Nb2SC MAX phase [P6_3/mmc, #194] was studied in DFT (PBEsol), where its ΔH_f equals -0.94 eV atom⁻¹.
An ultrathin sheet of Sn2ZrS4Se2 [C2/m, #12] (layer count 1) was studied in BEEF-vdW (remark: doubtful: it includes the strain energy of another functional's geometry), where its ΔH_f equals -0.69 eV atom⁻¹.
ordered PtSe0.125S0.875 [P1, #1] was studied in r2SCAN meta-GGA, where its ΔH_f equals -0.49 eV atom⁻¹.
Within r2SCAN meta-GGA, RbICl [P-1, #2] is found to have a ΔH_f of -1.57 eV atom⁻¹.
Within rSCAN, PbGa2Br6 [R3, #146] (remark: doubtful: it includes the strain energy of another functional's geometry) is found to have a ΔH_f of -1.07 eV atom⁻¹.
ordered HfTa0.5Nb0.5Ge [Immm, #71] was studied in r²SCAN+SOC (remark: doubtful: it includes the strain energy of another functional's geometry), where its ΔH_f equals -0.66 eV atom⁻¹.
Within r2SCAN meta-GGA, NiHfSi [R-3m, #166] is found to have a ΔH_f of -0.61 eV atom⁻¹.
Within WC, NbScO4 [C2/c, #15] (remark: doubtful: it includes the strain energy of another functional's geometry) is found to have a ΔH_f of -3.20 eV atom⁻¹.
Within DFT (PBEsol), Bi2Sn3Au3Sb [P1, #1] is found to have a ΔH_f of -0.05 eV atom⁻¹.
Within r2SCAN meta-GGA, Al2Ga2PtIr3Zr4 [Imm2, #44] is found to have a ΔH_f of -0.94 eV atom⁻¹.
Within HSE06 hybrid DFT, Rb2ZrBrCl5 [I4mm] is found to have a ΔH_f of -2.07 eV atom⁻¹.
Au2ScSi [Cmcm, #63] was studied in PET-MAD-S 1.6 (machine-learned potential), where its ΔH_f equals -0.63 eV atom⁻¹.